Calculations on hexagonal Nb12InSnSi4C6 (P-6, #174) with r²SCAN yield an enthalpy of formation of -0.55 eV atom⁻¹. With r²SCAN, we obtain for the (10-14) surface of CaScO2 (R-3m) an E_vac − EF of 3.10 eV. Calculations on PdZr7W16O64 (R3) with r²SCAN yield a magnetic moment per atom of 0.00 μB per atom. With r²SCAN+rVV10, we obtain for a (131)-oriented surface of orthorhombic Pd3Au6Sn (Cmmm, #65) a surface energy of 1.43 J m-2. With derived from r²SCAN, and from the RPA on the lowest face (on RPBE's orbitals, with r²SCAN's relaxation), we obtain for cubic ScNi (Pm-3m, #221) a shear modulus–atomic spacing product normalised to the RPA surface energy γ_RPA of 7.7. With r²SCAN, we obtain for rhombohedral Ta2CSe (R-3m, #166) a rigidity modulus of 57 GPa and a Young's modulus of 138 GPa. With r²SCAN, we obtain for Ta2CuGeSi2As (P4/nmm) a density of 9.80 g cm⁻³, an atomisation energy per atom of 5.51 eV atom⁻¹ and a DOS at the Fermi level of 0.23 per eV per atom. With r²SCAN, we obtain for Cu2MgTiO4 (P2/c) a separation between the self-trapped electron level and the bottom of the conduction band of 0.64 eV and a stabilization energy due to electron self-trapping of 0.18 eV.